First-principles data

a single Mo adatom at a B step (with a triangular microfacet) of Ag(111) by transition-state theory on r2SCAN+rVV10 (remark: this method missed its lab check on barriers; the adatom is metastable, as it's lower once it enters or rearranges the surface) -> rate per path of hopping along the step's foot (25 °C) 3.9e+07 s⁻¹, rate per path of hopping along the step's foot (100 °C) 3.3e+08 s⁻¹, rate per path of hopping along the step's foot (250 °C) 3.7e+09 s⁻¹, rate per path of hopping along the step's foot (400 °C) 1.4e+10 s⁻¹
single Mn adatom at an A step (with a square microfacet) of Mg(0001) by transition-state theory on RPBE with r2SCAN+rVV10's prefactor (remark: the same calculation in r2SCAN+rVV10 missed its lab check on barriers; the adatom is metastable, as it's lower once it enters or rearranges the surface) -> rate per path of hopping along the step's foot (25 °C) 9.5e+06 s⁻¹, rate per path of hopping along the step's foot (100 °C) 1.2e+08 s⁻¹, rate per path of hopping along the step's foot (250 °C) 2.2e+09 s⁻¹, rate per path of hopping along the step's foot (400 °C) 1.1e+10 s⁻¹
a single Ag adatom at a close-packed step of Pt(100) by transition-state theory on PBEsol with r2SCAN+rVV10's prefactor (remark: the same calculation in r2SCAN+rVV10 missed its lab check on barriers) -> rate per path of hopping along the step's foot (25 °C) 1.5e+06 s⁻¹, rate per path of hopping along the step's foot (100 °C) 2.8e+07 s⁻¹, rate per path of hopping along the step's foot (250 °C) 7.7e+08 s⁻¹, rate per path of hopping along the step's foot (400 °C) 4.8e+09 s⁻¹
a single Nb adatom at a B step (with a triangular microfacet) of Pd(111) by transition-state theory on RPBE with PBEsol's prefactor (remark: the same calculation in r2SCAN+rVV10 missed its lab check on barriers; the adatom is metastable, as it's lower once it enters or rearranges the surface; the slab's magnetism may be an artefact; the prefactor is assumed, and may be tenfold off) -> rate per path of hopping along the step's foot (25 °C) 7.7e+08 s⁻¹, rate per path of hopping along the step's foot (100 °C) 4.3e+09 s⁻¹, rate per path of hopping along the step's foot (250 °C) 3e+10 s⁻¹, rate per path of hopping along the step's foot (400 °C) 9e+10 s⁻¹
single Rh atom adsorbed at a close-packed step of V(110) by transition-state theory on RPBE with PBEsol's prefactor (remark: the same calculation in r2SCAN+rVV10 missed its lab check on barriers; the adatom is metastable, as it's lower once it enters or rearranges the surface) -> rate per path of hopping along the step's foot (25 °C) 790000 s⁻¹, rate per path of hopping along the step's foot (100 °C) 1.5e+07 s⁻¹, rate per path of hopping along the step's foot (250 °C) 4.5e+08 s⁻¹, rate per path of hopping along the step's foot (400 °C) 3e+09 s⁻¹
single Bi atom adsorbed at a close-packed step of Rh(100) by transition-state theory on r2SCAN+rVV10 with PBEsol's prefactor (remark: this method missed its lab check on barriers; the program warned about an electronic state; the slab's magnetism may be an artefact) -> rate per path of hopping along the step's foot (25 °C) 3300 s⁻¹, rate per path of hopping along the step's foot (100 °C) 190000 s⁻¹, rate per path of hopping along the step's foot (250 °C) 2e+07 s⁻¹, rate per path of hopping along the step's foot (400 °C) 2.7e+08 s⁻¹
a single Cu adatom at an A step (with a square microfacet) of Re(0001) by transition-state theory on PBEsol with r2SCAN+rVV10's prefactor (remark: the same calculation in r2SCAN+rVV10 missed its lab check on barriers) -> rate per path of hopping along the step's foot (25 °C) 61 s⁻¹, rate per path of hopping along the step's foot (100 °C) 10000 s⁻¹, rate per path of hopping along the step's foot (250 °C) 3.4e+06 s⁻¹, rate per path of hopping along the step's foot (400 °C) 8.5e+07 s⁻¹
adsorbed Mg monomer at a type-B step (triangular microfacet) on Cu(111) by transition-state theory on r2SCAN+rVV10 (remark: this method missed its lab check on barriers) -> rate per path of hopping along the step's foot (25 °C) 3.4e+09 s⁻¹, rate per path of hopping along the step's foot (100 °C) 1.3e+10 s⁻¹, rate per path of hopping along the step's foot (250 °C) 6.1e+10 s⁻¹